Fe4Ir in I4/m, +2.4% biaxial strain in the (100) plane
functional: DFT-PBEsol
remark: doubtful
E<sub>strained</sub> − E<sub>unstrained</sub>: 12.49 meV atom⁻¹